Calculated properties

We ran PBEsol+DMFT on MgLuNi2P2 (P-3m1) and found that its largest lasting moment of a d shell in the paramagnet is 0.049 μB, its largest instantaneous moment of a d shell is 0.934 μB and its mass enhancement of the quasiparticles is 1.168. We ran PBEsol on In₂K₂O₂TeS (Pmm2) and found that its energy of formation is -1.02 eV/atom. When the zirconium nickel silicide ZrNiSi₂ (Cmcm) is calculated with PBEsol, the density of states within about 0.2 eV of the Fermi level is 0.213 states/eV per atom, the shear modulus (Hill average) is 75.66 GPa, the Young's modulus (Hill average) is 197.8 GPa, the Poisson's ratio (Hill average) is 0.307, the longitudinal speed of sound in a polycrystal is 6.756 km/s and the transverse speed of sound in a polycrystal is 3.562 km/s. When ordered Hf₀.₅Zr₀.₅S (Pmma) is calculated with PBEsol, the energy of formation is -1.66 eV/atom. When Mn₄AgAl₅ intermetallic (P4/mmm) is calculated with PET-OMat-S (machine-learned potential), the energy of formation is -0.26 eV/atom. When ordered Mg₀.₈Zn₀.₂S₀.₂Se₀.₈ (P1) is calculated with GLLB-SC, the mean electron mass is 0.24 m_e. When NbWMn₂ intermetallic (Fm3̄m) is calculated with revTPSS, the density of states within about 0.2 eV of the Fermi level is 0.772 states/eV per atom and the mean Fermi velocity is 3.207 10⁵ m/s. When ordered BCl₀.₅Br₂.₅ (Pm) is calculated with r2SCAN+D3(BJ), the calculated band gap is 4.11 eV. We ran PBEsol on Mn₃Al₅ intermetallic (P4/mmm) and found that its energy of formation is -0.21 eV/atom. When Sc₃CoRh₂Pt₆ intermetallic (C2/m) ((001)-plane biaxial strain: -3.6%) is calculated with r2SCAN, the volume is 14.6 Å³/atom. When chalcopyrite magnesium silicon nitride (I4̄2d) ((001)-plane biaxial strain: +2.4%) is calculated with PBEsol, the volume is 10.7 Å³/atom. When CdGeAs2 (P-4m2) is calculated with PBEsol+D3, the density of states within about 0.2 eV of the Fermi level is 0.151 states/eV per atom and the mean Fermi velocity is 4.090 10⁵ m/s.